TiAlTa2O8 in I-4 | HSE06 | computed E$_{gap}$: 1.89 eV
Cd5S2Se2Te in P1 | r²SCAN | computed E$_{gap}$: 0.28 eV